Calculated properties

Crystal; Symmetry; Theory; Energy spacing of the two uppermost valence bands [eV]
Ba3SeS2; #15; r2SCAN+rVV10; 0.00
Zn3NF3; #221; r²SCAN; 0.00
Li3Tm2ScSe6; #12; r²SCAN; 0.00
tristrontium silicate; #140; r²SCAN; 0.00
Cd2PtBr8; #12; r2SCAN+rVV10; 0.00
C2H7BaO8P; P21/c; r2SCAN+rVV10; 0.00
RbK3Au2Sb2; #6; r2SCAN+rVV10; 0.51
K2BC3N3; #43; r²SCAN; 0.01
Cs2PbZnO4; I-4; r²SCAN; 0.27
NaAgCdSe2; #156; r2SCAN+rVV10; 0.00
C12H19Cl3N2O; #1; r2SCAN+rVV10; 0.01
Zr3TiSe8; R-3m; r2SCAN+rVV10; 0.00